- MnP-type molybdenum monoarsenide (001) surface, film 6.4 angstroms in thickness: PBE average DOS within approximately ±0.2 eV of the Fermi level 0.980 states/eV per atom
- TiW2 (11-20) surface [P-3m1, #164], film 4.4 angstroms in thickness: PBEsol average DOS within approximately ±0.2 eV of the Fermi level 1.410 states/eV per atom
- TiMoSe4 [Pmma, #51], sheet, 2-layer slab: PBE+D3(BJ) average DOS within approximately ±0.2 eV of the Fermi level 0.551 states/eV per atom
- RhPt (110) surface [P4/mmm, #123], film 9.6 angstroms in thickness: PBEsol average DOS within approximately ±0.2 eV of the Fermi level 1.858 states/eV per atom
- CsCl-type LaHg (110) surface [Pm-3m, #221], film 11.1 angstroms in thickness: LDA average DOS within approximately ±0.2 eV of the Fermi level 1.243 states/eV per atom
- TiNbN2 (11-20) surface [P-6m2, #187], film 8.7 angstroms in thickness: PBE average DOS within approximately ±0.2 eV of the Fermi level 0.658 states/eV per atom
- FeAl [Pm-3m], (110) surface, 10.1 Å film: PBEsol average DOS within approximately ±0.2 eV of the Fermi level 0.985 states/eV per atom, degree of spin polarisation around E_F -53.42 %, max. atomic spin moment m_s 1.899 Bohr magnetons
- alpha-gallium (001) surface, film 13.4 angstroms in thickness: rSCAN (remark: doubtful) average DOS within approximately ±0.2 eV of the Fermi level 0.184 states/eV per atom